Computed values

| Crystal | Space group | System | Theory | Remark | Result | observed |
|---|---|---|---|---|---|---|
| PbGe4O9 | C2 | +3.6% uniaxial strain along [100] | G0W0+BSE | doubtful: the k-points may have missed a band edge, or a crossing of bands | energy of the lowest optically active exciton 4.724 eV; BSE refractive index at 589 nm 2.038 | unstrained PbGe4O9 (otjisumeite): refractive index = 1.92 (single crystal, at 589 nm, least principal value) |
| palmierite-type Ba3V2O8 | - | - | HSE06+BSE | doubtful: the result may have an error that comes from the set-up or the analysis | energy of the lowest optically active exciton 4.098 eV | - |
| TlAgPtF6 | P312 | - | HSE06+BSE | - | energy of the lowest optically active exciton 2.163 eV | - |